With r²SCAN+rVV10, we obtain for a slab of hexagonal wurtzite GaN(0001) in contact on both sides with the (0001) surface of short-circuited rhenium electrodes (8 cation planes thick, hcp Re strained to fit the film, abrupt single-domain model, at the interface that the polarization points away from) (remark: not checked against measurements) an areal density of contacts from the film's N to the electrode's Re of 22.8 per nm², a shortest length of contacts from the film's N to the electrode's Re of 2.15 Å, a mean length of contacts from the film's N to the electrode's Re of 2.40 Å, an areal density of contacts from the film's Ga to the electrode's Re of 22.8 per nm², a shortest length of contacts from the film's Ga to the electrode's Re of 2.81 Å and a mean length of contacts from the film's Ga to the electrode's Re of 3.04 Å.
Calculations on a Zn atom (with a share of the trapped electrons; neighbours O at 1.94 and 1.98 Å; nearest metal Ga at 2.43 Å; 1.22 Å from the defect) at an O vacancy holding one H (charge -1; as H on metal; the missing O was bonded to 2 Ga and 1 Zn; nearest metals Zn at 1.2 Å, Ga at 1.8 Å, Ga at 2.2 Å, Zn at 3.1 Å and Zn at 3.6 Å) in amorphous phase of In-Ga-Zn-O with 1:3:2 cation stoichiometry with LAK on r²SCAN geometries (remark: such values missed their lab check; a learned potential made the glass; metals trap two of the electrons, and in HSE06 such forms are almost never as stable as charge +1; includes a lasting rearrangement of the glass) yield a quadrupole coupling C_Q of ⁶⁷Zn of 45.7 MHz and a field-gradient asymmetry η of 0.25.
Calculations on the reaction Mo(CO)6 → Mo(CO)5* + CO at a full inhibitor layer of (dimethylamino)trimethylsilane (bound by SiMe3(NMe2) + H* → SiC3H9* + C2H7N; 2.7 per nm²) on amorphous Al2O3 with 7.2 OH per nm² (1.11 nm² cell) with r²SCAN+rVV10 (remark: not checked against measurements; from a constrained structure, not a true saddle; one patch of a glass that a learned potential made; the slab has a lower form) yield a transition-state energy (relative to the separated reactants) of 1.44 eV and an activation barrier (from the adsorbed state) of 2.06 eV.
With r2SCAN meta-GGA, we obtain for InSb [#216] ([111] tensile deformation with full transverse and shear relaxation) a transverse strain (along [1-10], at 1% tensile strain) of -0.2 %, a transverse strain (along [1-10], at 2.5% tensile strain) of -0.5 %, a transverse strain (along [1-10], at 5% tensile strain) of -1.0 %, a transverse strain (along [1-10], at 7.5% tensile strain) of -1.4 %, a transverse strain (along [1-10], at 10% tensile strain) of -1.7 % and a transverse strain (along [1-10], at 12.5% tensile strain) of -1.9 %.
Calculations on the reaction OH* + aniline → NHPh* + H2O on α-cristobalite SiO2(101) with 4.9 single silanols per nm² (1.63 nm² cell, gas at 10 Pa) with transition-state theory on rev-vdW-DF2//r²SCAN+rVV10 (remark: this method missed its lab check on sticking probabilities) yield a log10 of the net rate per site in s⁻¹, ignoring competing reactions (150 °C) of -11.9, a log10 of the net rate per site in s⁻¹, ignoring competing reactions (250 °C) of -9.9, a log10 of the net rate per site in s⁻¹, ignoring competing reactions (350 °C) of -8.6 and a log10 of the net rate per site in s⁻¹, ignoring competing reactions (450 °C) of -7.6.
With CCSD(T)//ωB97X-D3(BJ), we obtain for the gas-phase EI fragmentation pathway TiCl3Br + e⁻ → TiCl2Br + Cl⁺ + 2e⁻ (remark: not checked against measurements; some of this molecule's thresholds have a large triples correction) a thermochemical threshold energy at 0 K of 16.88 eV.
With DD-r²SCAN, we obtain for the carbon-zinc pair (CSi–ZnSi) in Si (spin magnetic moments of 2 and 1 μB in charge states 0 and -1, respectively) (remark: the spin is unsure) a mass-weighted displacement ΔQ between the charge states (0/-1) of 1.40 amu^½ Å and a largest displacement of an atom between the charge states (0/-1) of 0.09 Å.
Calculations on gaseous VO(NH2)3 (name: triamidooxovanadium) with r²SCAN-D4//ωB97X-D3(BJ) (remark: not checked against measurements) yield a vertical ionization energy of 8.50 eV, an adiabatic ionization energy of 8.23 eV, a vertical electron affinity of -0.07 eV, an adiabatic electron affinity of 0.69 eV and an anion vertical detachment energy of 1.41 eV.